Simulation summary

At the r²SCAN level, cubic Rh₂BeAl [Fm3̄m] shows a magnetic moment of 0.0 μB/atom.
According to r²SCAN, HfIr2Be [Fm-3m] has a magnetic moment of 0.0 μB/atom.
According to r²SCAN, CaMnCo3B4 [P-1] has a magnetic moment of 0.0 μB/atom.
At the r2SCAN+rVV10 level, triclinic barium zirconium selenide [P1̄] shows a magnetic moment of 0.0 μB/atom.